Computed values

[transition-state theory on r2SCAN+rVV10] a-SiO2 (4.1 OH/nm²), reaction O-H* + AlCl3 → O-AlCl2* + HCl, 1.45 nm² slab cell, gas phase at 10 Pa (remark: not checked against measurements; one patch of a glass that a learned potential made; the slab has a lower form): activation energy from the local Arrhenius slope for gaseous product desorption at 250 °C = 0.29 eV, log₁₀ of the Arrhenius prefactor for desorption of the gaseous reaction product, in s⁻¹, at 250 °C = 15.7, common logarithm of k_des in s⁻¹ for the volatile product at 250 °C = 12.9